fcc Cu Σ3(112)[1-10] symmetrical tilt grain boundary with Pt solute, area per solute atom of 0.63 nm²; DFT-r2SCAN (remark: not checked against measurements); free-surface segregation energy from a substitutional site in bulk Cu (negative if bound) (solute left where the cleavage finds it): -0.05 eV
Fe segregant at the Ti-terminated Cu(111)/TiN(111) coincidence interface, area per solute 0.66 nm², supercell with 4:3 surface cells, rotation angle 30°, in-plane strains in TiN of -2.4% and -2.4%; DFT-r2SCAN (remark: not checked against measurements; an idealized interface, with no sites tried inside the TiN; the conductor would break within itself first); free-surface segregation energy from a substitutional site in bulk Cu (negative if bound) (solute on the TiN fracture surface): 0.21 eV
Li-segregated Cu(111)/Ru(0001) coincidence interface, 0.72 nm² of interface per solute atom, supercell with 13:12 surface cells, rotation angle 16.1°, in-plane strains in Ru of -2.7% and -2.7%; DFT-r2SCAN (remark: not checked against measurements; an idealized interface, with no sites tried inside the Ru; the conductor would break within itself first); free-surface segregation energy from a substitutional site in bulk Cu (negative if bound) (solute on the Ru fracture surface): -1.06 eV